Computed values

Formula & System & Functional & Remark & Silicon 2p3/2 ionisation energy referred to the adsorbate-free surface's vacuum level after calibration against a single measured line [eV] \\
\hline
HfO2(-111) (monoclinic, hydroxylated, 2.3 terminal OH nm⁻² + 2.3 bridging OH nm⁻²) & Si atom (in C2H7OSi; bonded to O and 2 C, and to O of the surface) of the adsorbed product of the step O-SiMe2(NMe2)* + H2O → O-SiMe2(OH)* + HNMe2 (earlier: SiMe2(NMe2)2 binds at O-H and loses NMe2 as HNMe2), θ = 0.76 nm⁻² & HSE06 ΔSCF on r2SCAN+rVV10 geometries & its lab check passed, but had no case like this; the product may have lower forms & 106.65 \\